crystal & symmetry & system & functional & length of lattice vector a [Å] & length of lattice vector c [Å] & crystal density [g/cc] & average nearest-neighbor distance ⟨d$_{NN}$⟩ [Å] & d$_{min}$(W–first shell) [Å] & longest W–X distance (X = first-shell neighbor) [Å] \\
\hline
WMoS$_{4}$ & P-6m2 & -3% biaxial strain parallel to (0001) & PBE+D3(BJ) & 3.056 & 12.23 & 6.851 & 2.385 & 2.390 & 2.390 \\